DFT results

* an O vacancy near the interface of nitrided SiO2 on the polar faces of 4H-SiC, 2.1 Å into the amorphous SiO2 from interface 1, the Si face, (0001), of 4H-SiC against nitrided SiO2, total charge 0, reaction: Si-Si + HF → Si-F + H-Si: HSE06 + transition-state theory with a kT/h prefactor (remark: one path at one site in one model; an end point may not be fully relaxed; not checked against measurements) order of magnitude, log10(k/s⁻¹), of the forward rate with zero-point vibrational energy correction at 125 °C 2.4, order of magnitude, log10(k/s⁻¹), of the forward rate with zero-point vibrational energy correction at 400 °C 6.9, base-10 logarithm of the reverse rate constant (s⁻¹) including zero-point energy at 125 °C -27.8, base-10 logarithm of the reverse rate constant (s⁻¹) including zero-point energy at 400 °C -10.9